Calculated properties

Task: estimate the optB88-vdW result for TaPt in #129.
Answer: computed band gap E_g 0.00 eV
In the lab, TaPt (phase not stated) shows a band gap of 0 eV (a metal, no gap).